Compound, Space group, Theory, Ionization potential (IP) [eV]
orthorhombic PbHg2F6(110), "Immm, No. 71", r²SCAN, 7.2